Calculated properties

When aluminium orthophosphate in No. 82 is calculated with LDA, the lowest zone-center optical phonon frequency (negative if imaginary) is 138.1 1/cm.
When Al3P2As in No. 9 is calculated with GFN1-xTB (tight binding), the lowest zone-center optical phonon frequency (negative if imaginary) is 72.50 1/cm.
When zinc-blende cadmium(II) telluride (under uniaxial strain of +3.6% in the [001] direction, other dimensions fixed) is calculated with PBE+D3(BJ), the lowest zone-center optical phonon frequency (negative if imaginary) is 144.6 1/cm.
We ran PBEsol on Zn3SSe2 in No. 119 and found that its lowest zone-center optical phonon frequency (negative if imaginary) is 61.05 1/cm.